BaSrZr2O6 (P4/mmm), +1.5% biaxial strain in the (001) plane by rigid-ion Morse (force field) -> volume 14.9 Å³ per atom
AlIn2N3 (Cc) by r2SCAN meta-GGA -> volume 13.6 Å³ per atom
NbMoS3Se (P3m1), +1.2% (10-10) biaxial strain by GFN1-xTB (tight binding) -> volume 17.6 Å³ per atom
titanium tungsten oxide (TiWO5) (I4mm) by vdW-DF-cx (remark: doubtful) -> mean electron effective mass 0.36 electron masses
niobium molybdenum nitride (NbMoN2) (Pmm2) by DFT (PBEsol) -> volume 10.4 Å³ per atom
lead tin molybdenum oxide (PbSnMoO6) (P312) by DFT (PBE) -> volume 14.9 Å³ per atom
manganese aluminum boride (Mn3AlB2) (P63/mmc) by DFT (PBE) -> largest spin moment on one atom 1.960 μB
ordered InSe0.5S0.5, 2D sheet by DFT (PBEsol) (remark: doubtful) -> electron affinity 4.52 eV